[LAK on r2SCAN geometries] R3m InGaZnO₄ with 2.78% of the O atoms replaced by S (1.4×10²¹ cm⁻³), crystal with Ga and Zn in separate layers, periodic array of neutral dopants, site beside 1 Ga and 3 Zn, at the undoped r2SCAN lattice, site symmetry m, no spin-orbit coupling (remark: not checked against measurements; another form is close in energy, and other methods may prefer it): band velocity relative to the undoped band's (corrected for the array's band folding, conduction band, at the level that one electron per dopant would reach) = 1, spectral weight kept by the unfolded band (conduction band, at the level that one electron per dopant would reach) = 97 %, share of the band on S (conduction band, at the level that one electron per dopant would reach) = 1.4 %, share of the band on the replaced atom before doping (conduction band, at the level that one electron per dopant would reach) = 1.2 %
[r2SCAN ΔSCF on r2SCAN+rVV10 geometries] AlN(0001), with three F for every four top Al atoms, surface Al atom (bonded to 3 N, and to Cl of the adsorbate; 1.7 Å below the adsorbate-free surface's top heavy atom; one of 3 alike) beside intact adsorbed SiCl4, coverage 1.00 per nm² (remark: its lab check passed, but had no case like this; the slab has an unscreened polarization field; the slab's own field lowers the top's lines by roughly 0.55 eV against the substrate's; its calibration, in a metal, may not carry over; at best metastable, as a reacted form is lower; a bond of the surface opens): core-level Al 2p3/2 binding energy (from the vacuum level of the adsorbate-free surface, calibrated to one measured line) = 80.55 eV
[RPBE//rev-vdW-DF2] SiCl_ad on the Si-terminated (112) facet of tetragonal WSi₂ in the presence of 14.5 preadsorbed silicon atoms per nm², 1.24 nm² cell (remark: the same calculation in rev-vdW-DF2 missed its lab check on clean surfaces; the surface itself rearranges; the layer rearranges into a lower form than its reference; the search may have missed a lower arrangement of the layer): formation energy (against SiH4(g), HCl(g) and H2(g)) = -1.07 eV, change in adsorption energy from the clean surface (positive if weaker) = -0.42 eV
[DFT-r2SCAN] m-zirconium(IV) oxide, C substituting for O complexed with C substituting for O, charge +1, at a 3-fold site of O, C1 symmetry, local vibrational mode: the only one, mainly a stretch of C-C (remark: its lab check passed, but had no case like this): isotope shift of the harmonic wavenumber (¹³C in place of ¹²C at both of the defect's C) = -64.9 cm-1
[B2GP-PLYP-D3(BJ)//ωB97X-D3(BJ)] gas-phase dissociative electron attachment e⁻ + MnCp(C2Me2)(CO) → MnCp(CO)⁻ + MeC≡CMe, C2Me2: 2-butyne (remark: not checked against measurements; a ground state's spin is unsure; spin-contaminated): thermochemical threshold energy at 0 K = 0.84 eV
[BEEF-vdW on rev-vdW-DF2 geometries] clean Al(111), ordered monolayer of the alkyne C8H6 (R-C≡CH → RCC* + ½ H2, R = phenyl), 3.63 molecules per nm², 1 per cell (remark: not checked against measurements): work function of the uncoated surface = 4.29 eV
[DFT-r2SCAN] Si(110):H (1 H per top Si) + 2.4 HCl/nm², recoil ejection of H from the surface, kick along the outward normal to the H atom, which has 1 H-Si bond to the surface and is outermost, 1.25 nm² cell at 0 K: length of its H-Si bond to the surface (before the kick) = 1.48 Å, Bader charge of the kicked H (before the kick) = -0.61 e
[DFT-HSE06] an O vacancy with added N near the interface of amorphous SiO2 on amorphous InGaZnO4 (model 2), 0.5 Å into the amorphous SiO2 from interface 2 (remark: one site in one model; a metastable level; includes a wider rearrangement of the stack; this method missed its lab check): transition level above valence band of amorphous InGaZnO4 (+2/+1) = 2.27 eV
[DFT-r2SCAN] amorphous In-Ga oxide (In:Ga = 2:1), O atom (bonded to 4 In; 3.05 Å from the defect) at an O vacancy (charge +2; the missing O was bonded to 2 In and 1 Ga; nearest metals Ga at 2.0 Å, In at 2.3 Å, In at 2.6 Å, Ga at 2.9 Å and Ga at 3.7 Å) (remark: such values missed their lab check; a learned potential made the glass): quadrupole coupling C_Q of ¹⁷O = 2.02 MHz, field-gradient asymmetry η = 0.81
[r2SCAN+rVV10] hydroxylated (101) face of α-cristobalite SiO₂ with 4.9 OH nm⁻² present as single silanols, band of the Si-O stretch of OH bonded to Si (mixed with the bend of OH bonded to Si; motion of the slab's own bonds; 6 modes per cell) at the reacting site before the step O-H* + SiMe2(NMe2)2 → O-SiMe2(NMe2)* + HNMe2, 1.6 nm² cell: mean length of the stretching bonds = 1.630 Å, Cartesian force constant between the bond's two atoms (along the bond) = 26.3 eV/Å², share of the named motion in the band = 55 %
[r2SCAN molecular dynamics] OH-bearing amorphous InGaZnO₄, rearranged, recoil ejection of Ga from the surface, kick along the outward normal to the Ga atom, which has 4 Ga-O bonds to the surface and lies 1.74 Å below the highest atom, 1.16 nm² cell at 0 K, one trajectory after a recoil of 16.41 eV (remark: a learned potential made the glass): gain in potential energy (at 8.04 fs) = 0.90 eV, gain in potential energy (at 16.53 fs) = 2.72 eV, gain in potential energy (at 24.02 fs) = 4.51 eV, gain in potential energy (at 34.52 fs) = 6.43 eV, gain in potential energy (at 45.02 fs) = 7.82 eV, gain in potential energy (at 57.02 fs) = 8.76 eV
[DFT-r2SCAN] nickel disilicide (Fm3̄m, cubic), fluorite-type structure, in tension along [110], other stresses relaxed: transverse strain (perpendicular to the load and to [001], at 15% tensile strain) = -1.3 %
[ωB97M-V/SMD//B3LYP-D4] the aqueous cleavage of the Ge-Si bond of Ge(OH)2-Si on an edge of a ten-atom cage cut from silicon and capped with H, as on a (100) face, with Si elsewhere (a cluster model of SiGe) by F⁻, 3 further explicit waters, etchant at 1 mol/L, associative path (remark: this method missed its lab check; ωB97M-V's barriers for Ge and SiGe are far above those from measured etch rates): gas-phase electronic part of the Gibbs energy barrier at 25 °C = -71.4 kJ/mol, continuum solvation part of the Gibbs energy barrier at 25 °C = 127.9 kJ/mol, zero-point part of the Gibbs energy barrier at 25 °C = -2.3 kJ/mol, thermal enthalpy part of the Gibbs energy barrier at 25 °C = -4.5 kJ/mol, entropic (-TΔS) part of the Gibbs energy barrier at 25 °C = 67.7 kJ/mol
[LC-ωPBE-D3(BJ)/SMD//B3LYP-D4] Nb–N bond scission in NbO(OH)₂-NHNbO(OH)₂ (oxidized Nb nitride surface cluster) by aqueous H₂O₂ with retention of the O–O bond, 3 further explicit waters, etchant at 1 mol/L, a path on which the metal first binds the new group (remark: this method missed its lab check; in ωB97M-V/SMD it lies below a neighboring minimum, so is no barrier from that side; includes the metal's uptake of water; the metal may hold too few waters; forms with a further bridge, which can be much lower, were left out): Gibbs energy of the first transition state relative to the separated reactants (Nb-O forms, 25 °C) = -70.6 kJ/mol
[B3LYP-D4/C-PCM] second intermediate state on the reaction path for Si–O bond rupture by HF in water-solvated Si(OH)₂F-OSiH₃ (cluster model for SiO₂), 2 further explicit waters, etchant at 1 mol/L, associative path; at this point: adduct: Si-O distance (bond to the leaving group) = 1.874 Å
[DFT-r2SCAN] beta-gallium sesquioxide, Ti substituting for Ga complexed with an O vacancy defect, on the Ga site with 6 O neighbours at a mean 2.00 Å and the O site with 3 Ga neighbours at a mean 1.87 Å, net spin 1 μB at charge +2 and 0 μB at charge +1, in a metastable form at charge +2 (remark: one charge is never the lowest (negative U); the pair isn't bound at some charges; such values missed their lab check): relaxation energy (charge +2, from the geometry of charge +1) = 1.09 eV, Huang Rhys factor (charge +2, from the geometry of charge +1) = 38, effective phonon energy (charge +2, along the +2/+1 configuration coordinate) = 23 meV, relaxation energy (charge +1, from the geometry of charge +2) = 1.28 eV, Huang Rhys factor (charge +1, from the geometry of charge +2) = 37, effective phonon energy (charge +1, along the +2/+1 configuration coordinate) = 29 meV
[DFT-HSE06] β-Si3N4 (P63/m), Al on Si's site next to Mg on Si's site, charge 0, spin 1/2, about C1 symmetry, nucleus: N with 2 Si at 1.65 to 1.66 Å and 1 Mg at 1.91 Å, 3.11 Å from the atom with the most spin: net p spin on the atom (in its PAW sphere) = 0.026 electrons
[LC-ωPBE-D3(BJ)/SMD//B3LYP-D4] Si–O bond cleavage in SiF₃-OSi(OH)₃ (a cluster model of SiO₂) by H₃PO₄ in aqueous solution, no further explicit waters, etchant at 1 mol/L, associative path (remark: this method missed its lab check; in ωB97M-V/SMD it lies below a neighboring minimum, so is no barrier from that side): Gibbs energy of the second transition state relative to the separated reactants (H transfer, 25 °C) = 38.5 kJ/mol
[harmonic transition-state theory on rev-vdW-DF2] dissociation of adsorbed SiH₃SiH₂SiH₂ into adsorbed SiH₂SiH₂ and SiH₃ on the (110) surface of tetragonal MoSi₂, Mo/Si-terminated (remark: this method missed its lab check on barriers): log10 of the backward rate constant in s⁻¹ (300 °C, per site at unit coverages) = 10.3
[r2SCAN ΔSCF on r2SCAN+rVV10 geometries] clean 4H-SiC (112̄0), C atom (bonded to 3 H and N; one of 8 alike) of intact adsorbed Hf(NMe2)4, coverage 0.93 per nm² (remark: its lab check passed, but had no case like this; partly dissociated, with a bond stretched by over 18%): core-level C 1s binding energy (from the vacuum level of the adsorbate-free surface, calibrated to one measured line) = 291.54 eV, core-level C 1s binding-energy shift (relative to the substrate's own line) = 3.73 eV, initial-state part of the C 1s shift (relative to the substrate's own line) = 2.23 eV, final-state (screening) part of the C 1s shift (relative to the substrate's own line) = 1.50 eV
[DFT-r2SCAN] Ni₂Al₃ (P3̄m1, trigonal), La substituting for Al, the lowest of the inequivalent sites, rich limits set by the pure elements or spontaneous vacancies, ignoring other compounds (remark: not checked against measurements): solution energy (Ni-rich, La from bulk La) = 1.66 eV, solution energy (Al-rich, La from bulk La) = 2.73 eV
[DFT-HSE06] Hf on Si's site near the interface of monoclinic HfO2(001) on amorphous SiO2, 1.6 Å into the amorphous SiO2 from interface 2, at a site bonded to 4 O (remark: one site in one model; includes a wider rearrangement of the stack; its depth differs with its charge; this method missed its lab check): effective correlation energy U (charge 0) = 5.98 eV
[DFT (LDA)] antiparallel bilayer of Bi2SeTe2 sliding from AbCaB CbAcB to AbCaB AcBaC stacking, sites lettered from the bottom, anions in capitals (remark: the same calculation in r2SCAN+rVV10 missed its lab check): width of a shear domain wall (Frenkel-Kontorova model) = 3.01 nm
[ωB97M-V//ωB97X-D3(BJ)] pre-reaction complex of the gas-phase ligand exchange GaH₂(C₂H₅) + AlH₃ → GaH₃ + AlH₂(C₂H₅), singlet (remark: not checked against measurements): enthalpy at 298 K relative to the separated reactants = -122.9 kJ/mol
[DFT-r2SCAN] Ir_i in amorphous Zr₂Al₂O₇, charge +1, mean over cells' lowest sites (remark: a learned potential made the glass): Bader charge of Ir = 0.48 e, net spin moment = 0.0 μB
[binary-encounter-Bethe (BEB) theory on G0W0 levels//ωB97X-D3(BJ)] gaseous Zr(SMe)4, name: tetrakis(methanethiolato)zirconium (remark: not checked against measurements): total electron-impact ionization cross section at 10 eV = 0.705 Å², total electron-impact ionization cross section at 12 eV = 3.51 Å², total electron-impact ionization cross section at 15 eV = 8.15 Å², total electron-impact ionization cross section at 20 eV = 16.2 Å², total electron-impact ionization cross section at 30 eV = 26.7 Å², total electron-impact ionization cross section at 50 eV = 33.7 Å²
[RPBE//r2SCAN+rVV10] initially bare cubic TaN(100), after replacing 5.2 N per nm² by 2 O each, 0.77 nm² cell (remark: a rebuilt layer, which a real surface needn't reach; the slab may be too thin; the starting surface has a lower form): work function = 4.77 eV, change in work function from the unmodified surface = 1.83 eV
[DD-PBE0 on HSE06 geometries] α-Al2O3 (R-3c), C on O's site next to Si on Al's site, charge +2, spin 1/2, about C1 symmetry, nucleus: C with 1 O at 1.53 Å, 1 Si at 1.87 Å and 2 Al at 2.07 to 2.09 Å, part of the defect and with the most spin: isotropic ¹³C hyperfine coupling a = 76.8 MHz, axial ¹³C hyperfine coupling b (A∥ = a + 2b) = 72.0 MHz, net spin on the atom (in its Voronoi cell) = 0.700 electrons
[harmonic transition-state theory on r2SCAN+rVV10//rev-vdW-DF2] C₂H₂* → CHC* + H* step on CsCl-type RuSi(110) with Ru/Si termination and a SiCl precoverage of 9.3 nm⁻², 0.97 nm² cell (remark: the same calculation in rev-vdW-DF2 missed its lab check on clean surfaces' barriers; the surface itself rearranges; the layer rearranges into a lower form than its reference; the layer has a lower arrangement that the search missed): log10 of the forward rate constant in s⁻¹ (200 °C) = -1.4, log10 of the forward rate constant in s⁻¹ (300 °C) = 1.1, log10 of the forward rate constant in s⁻¹ (400 °C) = 3.0
[LAK with a full core hole on r2SCAN geometries] amorphous In-Ga-Zn oxide (In:Ga:Zn = 2:1:1), O atom (neighbours In at 2.04 Å (which has 4 O), Zn at 2.07 Å (4 O), In at 2.10 Å (6 O), In at 2.11 Å (6 O)), defect-free, quenched sample 7, 1 eV broadening, energy scale calibrated to ZnO's measured peak (remark: not checked against measurements; a learned potential made the glass): peak cross-section of the O K-edge absorption (1st of 3 peaks) = 0.75 Mb, peak cross-section of the O K-edge absorption (2nd of 3 peaks) = 0.90 Mb, peak cross-section of the O K-edge absorption (3rd of 3 peaks) = 0.39 Mb
[TASK on r2SCAN geometries] Se-doped InN (P63mc, 6.25% of N sites substituted, 2.0×10²¹ cm⁻³), periodic array of neutral dopants, at the undoped r2SCAN lattice, no spin-orbit coupling (remark: the same calculation in HSE06 missed its lab check): optical effective mass along c (undoped host with as many electrons in rigid bands) = 0.498 m_e, optical effective mass perpendicular to c (undoped host with as many electrons in rigid bands) = 0.539 m_e
[binary-encounter-Bethe (BEB) theory on G0W0 levels//ωB97X-D3(BJ)] gaseous AuI, name: gold monoiodide (remark: not checked against measurements): peak total electron-impact ionization cross section = 12.3 Å², electron energy at the peak of the ionization cross section = 62 eV